Ti2ZrGeO8 in Cmm2, (100) slab, 9.7 Å film; WC (remark: doubtful: it includes the strain energy of another functional's geometry); surface energy 0.89 J/m²
Co2PtCu2 in Immm, (110) surface, 6.3 Å film; optPBE-vdW (remark: doubtful: it includes the strain energy of another functional's geometry); surface energy 1.62 J/m²
HfMgO3 in R-3, (10-11) slab, 17.5 Å film; SevenNet-l3i5 (machine-learned potential); surface energy 1.39 J/m²
YPdGa in Pnma, (001) surface, 7.5 Å film; HSE (remark: doubtful: it includes the strain energy of another functional's geometry); surface energy 1.55 J/m²
La2PtSi2 in C2/m, (010) surface, 6.4 Å film; GGA-PBEsol; surface energy 1.44 J/m²
Al5PtIr4 in P4/mmm, (110) slab, 4.1 Å film; DFT-LDA (remark: doubtful: it includes the strain energy of another functional's geometry); surface energy 2.68 J/m²
CuY2Te in Cmcm, (010) slab, 11.2 Å film; PET-OMat-S (machine-learned potential); surface energy 0.20 J/m²
Ni2PdFe2 in P4/mbm, (100) slab, 13.5 Å film; MACE-MPA-0 (machine-learned potential); surface energy 2.00 J/m²
AuPdV in I4mm, (100) slab, 11.0 Å film; r2SCAN+D3(BJ) (remark: doubtful: it includes the strain energy of another functional's geometry); surface energy 2.19 J/m²
PtSrH4 in Immm, (001) slab, 3.5 Å film; WC (remark: doubtful: it includes the strain energy of another functional's geometry); surface energy 0.32 J/m²
Au2Zn3 in Fdd2, (100) surface, 9.2 Å film; mBEEF (remark: doubtful: it includes the strain energy of another functional's geometry); surface energy 0.66 J/m²
PtRhScMg in F-43m, (110) slab, 8.9 Å film; GGA-PBEsol; surface energy 1.59 J/m²
CoNb in Pnma, (001) slab, 7.5 Å film; HSE (remark: doubtful: it includes the strain energy of another functional's geometry); surface energy 2.59 J/m²
IrF4 in Fdd2, (100) slab, 7.0 Å film; HSE (remark: doubtful: it includes the strain energy of another functional's geometry); surface energy 0.68 J/m²
Hg3SnS4 in I-42m, (100) slab, 9.0 Å film; GGA-PBEsol; surface energy 0.37 J/m²
PdMn2Hf3 in P4/mmm, (110) slab, 6.7 Å film; r2SCAN+rVV10 (remark: doubtful: it includes the strain energy of another functional's geometry); surface energy 2.11 J/m²
InLa2Ge in Amm2, (010) slab, 4.6 Å film; r²SCAN; surface energy 1.04 J/m²
NbPd in P4/mmm, (110) surface, 5.9 Å film; GGA-PBEsol; surface energy 2.40 J/m²
TlK2Br3 in Immm, (001) slab, 20.9 Å film; DFT-LDA (remark: doubtful: it includes the strain energy of another functional's geometry); surface energy 0.27 J/m²
TiW6 in R-3, (11-20) surface, 5.9 Å film; PET-OMAD-S (machine-learned potential); surface energy 3.66 J/m²
CrRbSe2 in P-3m1, (11-20) slab, 3.8 Å film; SevenNet-0 (machine-learned potential); surface energy 0.17 J/m²
beta-cristobalite-type GeO2 in I-42d, (110) slab, 9.0 Å film; SevenNet-0 (machine-learned potential); surface energy 1.32 J/m²
beta-TaNO in P21/c, (110) surface, 3.5 Å film; HSE; surface energy 1.39 J/m²
BaAsF in Cmcm, (110) surface, 8.5 Å film; GGA-PBEsol; surface energy 0.62 J/m²